According to HSE06 hybrid DFT, NaCaMgInBr6 in No. 146 has a calculated band gap of 4.09 eV. At the HSE06 hybrid DFT level, MgCuPd2 in No. 123 (fixed MgPtPd2 cell) shows a calculated band gap of 0.00 eV.